First-principles data

Task: estimate the revPBE result for PtSi [P63/mmc] (remark: doubtful: it includes the strain energy of another functional's geometry).
Answer: energy per atom referenced to the Pnma structure 90.13 meV atom⁻¹

Task: estimate the Buckingham (force field) result for fluorite TiO2 [Fm-3m].
Answer: energy per atom referenced to the Pnma structure -150.3 meV atom⁻¹

Q: What does AM05 give for BaCO3 [No. 155] (remark: doubtful: it includes the strain energy of another functional's geometry)?
A: The energy per atom referenced to the Pnma structure is 50.06 meV atom⁻¹.

Q: What does rev-vdW-DF2 give for IrS2 [No. 205] (remark: doubtful: it includes the strain energy of another functional's geometry)?
A: The energy per atom referenced to the Pnma structure is 83.85 meV atom⁻¹.